## EuBeH4 [Pnma]
r2SCAN results
mean Bader basin volume (Eu): 18.7 Å³
mean Bader basin volume (Be): 2.1 Å³
mean Bader basin volume (H): 9.4 Å³